First-principles data

Within ωB97X-D3(BJ), the gas-phase ligand-exchange TS for SiH2I2 + SiH(CH3)3 → SiH3I + SiI(CH3)3 (singlet path) is found to have a forming Si–I bond length of 2.97 Å and a Mayer bond order of the incipient Si···I bond of 0.43.

Within HSE06 on r²SCAN geometries, Sn-substituted AlSb (F-43m, Al-site dopant fraction 6.25%, dopant concentration 1.1×10²¹ cm⁻³) (periodic array of neutral dopants, at the undoped r2SCAN+rVV10 lattice, no spin-orbit coupling) (remark: not checked against measurements; its carriers are neither clearly free nor bound; the conduction band edge is ill-defined) is found to have a doping-induced energy shift of the lowest sublevel of the split minority-spin conduction band minimum of -0.207 eV, a spectral weight, lowest split CBM level (minority spin) of 52 %, a shift of the second-lowest minority-spin CBM-derived level upon doping of 0.081 eV and a CBM spectral weight in the second lowest of its split levels (minority spin) of 45 %.

Within RPBE//rev-vdW-DF2, HCOO adsorbed on the Rh(111) surface with 1.9 preadsorbed acetylacetonate ligands per nm² (1.57 nm² cell, acac: acetylacetonate) (remark: the same calculation in rev-vdW-DF2 missed its lab check on clean surfaces; the clean surface's cell may differ in width) is found to have a ΔE_ads relative to the clean surface (positive = weaker adsorption) of 0.26 eV.

AlH3_ads + CuI_ads → AlH3I_ads + Cu_ads on mixed Al/Cu-terminated θ-CuAl2(101) was studied in rev-vdW-DF2 (remark: this method puts whole depositions too far uphill), where its Δ_rE for separately adsorbed species equals 0.22 eV.

Within PBEsol, substitutional Cr on the Mo site at the 1/2⟨111⟩ 71° mixed dislocation in molybdenum [Im-3m] (Burgers vector 1/2⟨111⟩, line along ⟨111⟩, glide plane (110), one defect per 8.1 Å of line) is found to have a d_NN(Cr) at the dislocation core of 2.36 Å, a net charge of Cr at the dislocation core from Löwdin population analysis of 0.28 e, a distance r from the core center, most stable site of 1.3 Å and an excess Voronoi volume of its most stable site in the clean dislocation core of -3.4 %.

Within r²SCAN+rVV10//rev-vdW-DF2, solid Lu(C14H26NO2)3 (C14H26NO2 has SMILES COCCN=C(C=C([O-])C(C)(C)C)C(C)(C)C) (molecular crystal, space group P21/c, 4 formula units per primitive cell, hypothetical packing copied from the Er analogue) (remark: the same calculation in rev-vdW-DF2 missed its lab check on differences between like compounds) is found to have a static sublimation energy without vibrational contributions of 194.3 kJ/mol and a subl. enthalpy (298 K, ΔE_static − 2RT approximation) of 189.3 kJ/mol.

Within r2SCAN, Zr at the Cu(111)/Ru(0001) coincidence interface (one solute atom per 0.72 nm², matched at 13:12 surface cells, rotated by 16.1°, Ru strained by -2.7% and -2.7%) (remark: this method missed its lab check; an idealized interface, with no sites tried inside the Ru; the conductor would break within itself first) is found to have a Rice-Wang change in cleavage work per impurity atom (negative when embrittling), impurity left on the Ru side of the cleaved interface of -0.09 eV and a solute-induced change in work of separation, with the solute on the Ru side after fracture of -0.02 J/m2.

The reaction O-Si(SiCl3)Cl2* + NH3 → O-SiCl2(NH2)* + SiHCl3 (co-reactant's ligand exchange; following O-H* + Si2Cl6 → O-Si(SiCl3)Cl2* + HCl; the grafted Si is bonded to one O of the surface; SiCl3 = trichlorosilyl) on hydroxylated α-cristobalite SiO2(101) (single silanols, 4.9 OH/nm²) (1.63 nm² cell) was studied in transition-state theory on HSE06-D3(BJ)//r²SCAN+rVV10 with a ωB97M-V cluster correction (remark: r2SCAN+rVV10 missed its lab check on barriers), where its lg(r/s⁻¹) per vacant site for reaction from the gas phase at 100 °C and 1 Torr equals -5.2, its lg(r/s⁻¹) per vacant site for reaction from the gas phase at 200 °C and 1 Torr equals -3.9, its lg(r/s⁻¹) per vacant site for reaction from the gas phase at 300 °C and 1 Torr equals -3.0, its lg(r/s⁻¹) per vacant site for reaction from the gas phase at 400 °C and 1 Torr equals -2.4, its base-10 logarithm of the forward reaction rate constant (s⁻¹) from the adsorbed complex at 100 °C equals -1.0 and its base-10 logarithm of the forward reaction rate constant (s⁻¹) from the adsorbed complex at 200 °C equals 1.8.

Within DD-RSH-CAM, Mo on Al's site in zinc-blende AlAs [F-43m] is found to have a minimum Mo–As interatomic distance in charge state +1 of 2.46 Å, a displacement of Mo from the lattice site in charge state +1 of 0.09 Å, a minimum Mo–As interatomic distance in charge state 0 of 2.50 Å, a displacement of Mo from the lattice site in charge state 0 of 0.06 Å, a minimum Mo–As interatomic distance in charge state -1 of 2.53 Å and a displacement of Mo from the lattice site in charge state -1 of 0.00 Å.

the reaction Hf(NH3)Cp2Cl2* → Hf(NH2)Cp2Cl2* + H* on Hf/N-terminated HfN(100) was studied in harmonic transition-state theory on r²SCAN+rVV10//rev-vdW-DF2 (remark: the same calculation in rev-vdW-DF2 missed its lab check on barriers; the barrier may be far too high, as the path may not begin at the reactant's lowest pose; only an estimate, as no saddle converged), where its 200 °C forward rate constant, log10(k/s⁻¹) equals 8.1, its 300 °C forward rate constant, log10(k/s⁻¹) equals 9.0 and its 400 °C forward rate constant, log10(k/s⁻¹) equals 9.5.

amorphous HfO2 with one added Ag atom (charge 0, mean over cells' lowest sites) was studied in PBEsol on r²SCAN geometries (remark: not checked against measurements; a learned potential made the glass; an electronic state is unsure; the glass settled further in some cells), where its E_sol (ref. bulk Ag) equals 2.31 eV and its solution energy referenced to the isolated Ag atom equals -0.78 eV.

the Si-terminated HfSi(210) (axes b < c < a) step HI* + O* → OH* + I* was studied in RPBE//rev-vdW-DF2, where its reaction barrier referenced to the separately adsorbed reactants equals 0.36 eV.

Within r²SCAN with half a core hole, an O atom (neighbours Zn at 1.93 Å (which has 3 O), Zn at 1.99 Å (4 O), Zn at 2.03 Å (4 O), Zn at 2.04 Å (4 O)) in amorphous In-Ga-Zn oxide (In:Ga:Zn = 2:1:3) (defect-free, quenched sample 7, 1 eV broadening, energy scale calibrated to ZnO's measured peak) (remark: not checked against measurements; a learned potential made the glass) is found to have an absolute height of the 1st of 2 peaks in the oxygen K-edge absorption spectrum of 1.30 Mb and an O K-edge XAS peak cross-section (peak 2 of 2) of 1.07 Mb.

Within detailed balance with unit sticking on r²SCAN+rVV10//rev-vdW-DF2, CO(ads) on NiAl(100) with Al termination (remark: the same calculation in rev-vdW-DF2 missed its lab check on binding energies) is found to have a base-10 logarithm of the desorption rate constant in s⁻¹ at 200 °C of -4.4, a base-10 logarithm of the desorption rate constant in s⁻¹ at 300 °C of -0.7 and a base-10 logarithm of the desorption rate constant in s⁻¹ at 400 °C of 1.9.

The C-Ta pair (C_O–Ta_Hf) in monoclinic hafnium(IV) oxide (charge -2, spin 1/2, on the O site with 4 Hf at a mean 2.20 Å, about C1 symmetry, nucleus: Hf with 6 O at 2.06 to 2.27 Å and 1 C at 2.19 Å, 3.42 Å from the atom with the most spin) was studied in PBEsol on HSE06 geometries, where its Voronoi spin population of the atom equals 0.031 electrons.

The Hf-O pair (Hf_In–O_i) in c-diindium trioxide (charge 0, spin 1/2, on the In site with 6 O at a mean 2.19 Å, about C1 symmetry, nucleus: In with 6 O at 2.12 to 2.27 Å, 2.58 Å from the atom with the most spin) was studied in DD-PBE0 on HSE06 geometries (remark: this charge is never the stable one; the sign means little, as η is near 1), where its NQCC of ¹¹⁵In equals -157 MHz.